Within MS2, AlB2-type NbB<sub>2</sub> (-1.6% (10-10) biaxial strain) is found to have a near-Fermi-level density of states (DOS, window half-width ≈ 0.2 eV) of 0.328 states/eV per atom, a Fermi velocity averaged over the Fermi surface of 8.632 10⁵ m/s, a strain-induced change in total energy of 10.17 meV/atom and a direction-averaged in-plane stress σ<sub>ip</sub> (positive for tension) of -11.11 GPa.
Within AM05, NiCo<sub>2</sub>Ga<sub>3</sub> (P4/mmm, no. 123) is found to have a near-Fermi-level density of states (DOS, window half-width ≈ 0.2 eV) of 0.520 states/eV per atom.
Within HSE06+D3(BJ), Al<sub>2</sub>B (P-3m1, no. 164) is found to have a near-Fermi-level density of states (DOS, window half-width ≈ 0.2 eV) of 0.304 states/eV per atom and a Fermi velocity averaged over the Fermi surface of 10.98 10⁵ m/s.
Ti<sub>4</sub>GaSnN<sub>2</sub> (P-6m2, no. 187) was studied in SCAN+rVV10, where its near-Fermi-level density of states (DOS, window half-width ≈ 0.2 eV) equals 0.525 states/eV per atom.
Within rVV10, ZrTiSe<sub>2</sub>Te<sub>2</sub> (P3m1, no. 156) (uniaxial [11-20] strain of +0.5%) is found to have a near-Fermi-level density of states (DOS, window half-width ≈ 0.2 eV) of 0.366 states/eV per atom, a strain-induced change in total energy of 0.139 meV/atom and a σ (uniaxial, tension positive) of 0.331 GPa.
Within GGA-PBEsol, SrMgNiGa (R3m, no. 160) is found to have a near-Fermi-level density of states (DOS, window half-width ≈ 0.2 eV) of 0.584 states/eV per atom, a Fermi velocity averaged over the Fermi surface of 4.894 10⁵ m/s, a G<sub>VRH</sub> of 23.34 GPa, a VRH Young's modulus of 59.38 GPa, a C<sub>11</sub> of 106.9 GPa and a C<sub>12</sub> of 38.17 GPa.
Within mBEEF, Ag<sub>2</sub>Ni<sub>3</sub>As (R-3m, no. 166) is found to have a near-Fermi-level density of states (DOS, window half-width ≈ 0.2 eV) of 0.621 states/eV per atom.
PtTe<sub>2</sub> (Pnnm, no. 58) was studied in LAK, where its near-Fermi-level density of states (DOS, window half-width ≈ 0.2 eV) equals 0.653 states/eV per atom.
Within r²SCAN, SrMgAg5 (I-4m2) (+1.5% uniaxial strain along [001], other dimensions held) is found to have a near-Fermi-level density of states (DOS, window half-width ≈ 0.2 eV) of 0.370 states/eV per atom, a strain-induced change in total energy of 1.548 meV/atom and a σ (uniaxial, tension positive) of 1.572 GPa.
PtGe<sub>2</sub> (Pnnm, no. 58) was studied in GGA-PBEsol, where its near-Fermi-level density of states (DOS, window half-width ≈ 0.2 eV) equals 0.351 states/eV per atom, its isotropically averaged Drude plasma energy equals 4.320 eV and its directionally averaged resistivity–mean free path product equals 17.12 10⁻¹⁶ Ω m².
VPbO<sub>2</sub> (R-3m, no. 166) (uniaxial [1-100] strain of +3%) was studied in HSE, where its near-Fermi-level density of states (DOS, window half-width ≈ 0.2 eV) equals 0.098 states/eV per atom, its spin polarization P close to the Fermi level equals 23.64 %, its maximum local spin moment equals 1.683 μB and its σ (uniaxial, tension positive) equals 0.701 GPa.
WC-type RuB (+1.2% (11-20) biaxial strain) was studied in GGA-PBEsol, where its near-Fermi-level density of states (DOS, window half-width ≈ 0.2 eV) equals 0.270 states/eV per atom, its Fermi velocity averaged over the Fermi surface equals 6.663 10⁵ m/s, its strain-induced change in total energy equals 6.307 meV/atom and its direction-averaged in-plane stress σ<sub>ip</sub> (positive for tension) equals 8.336 GPa.
Hf<sub>2</sub>Ru (P4/mmm, no. 123) (in the unit cell of Ta<sub>2</sub>Ru) was studied in r²SCAN, where its near-Fermi-level density of states (DOS, window half-width ≈ 0.2 eV) equals 0.697 states/eV per atom.
Within PBEsol+U, KSmSe<sub>2</sub> (R-3m, no. 166) (at 1.5 GPa) is found to have a near-Fermi-level density of states (DOS, window half-width ≈ 0.2 eV) of 1.154 states/eV per atom, a Fermi velocity averaged over the Fermi surface of 1.401 10⁵ m/s, a spin polarization P close to the Fermi level of 69.26 % and a maximum local spin moment of 5.315 μB.
Within N12, Ta2SiGe (P2/m) is found to have a near-Fermi-level density of states (DOS, window half-width ≈ 0.2 eV) of 0.424 states/eV per atom and a Fermi velocity averaged over the Fermi surface of 7.531 10⁵ m/s.
TiRuCoGa (F-43m, no. 216) was studied in LDA, where its near-Fermi-level density of states (DOS, window half-width ≈ 0.2 eV) equals 0.133 states/eV per atom.